harmonic transition-state theory on rev-vdW-DF2 run on the reaction Ru(tmm)(CO)3* + O* → Ru(CH2C(CH)CH2)(CO)3* + OH* on Ru(0001) precovered with 5.0 O per nm², 1.59 nm² cell, tmm: trimethylenemethane (remark: this method missed its lab check on clean surfaces' barriers; may be too fast, as any rise to the separated fragments isn't counted) finished: log10 of the forward rate constant in s⁻¹ (200 °C, per site at unit coverages) = -1.3, log10 of the forward rate constant in s⁻¹ (300 °C, per site at unit coverages) = 1.2, log10 of the forward rate constant in s⁻¹ (400 °C, per site at unit coverages) = 2.9
harmonic transition-state theory on rev-vdW-DF2 run on the reaction Si2H6* → 2 SiH3* on Mo(110) precovered with 3.6 Br per nm², 1.12 nm² cell (remark: this method missed its lab check on clean surfaces' barriers; it may split as it lands; only an estimate, as no saddle converged; further bonds break past the saddle) finished: log10 of the forward rate constant in s⁻¹ (200 °C) = 12.8, log10 of the forward rate constant in s⁻¹ (300 °C) = 12.6, log10 of the forward rate constant in s⁻¹ (400 °C) = 12.5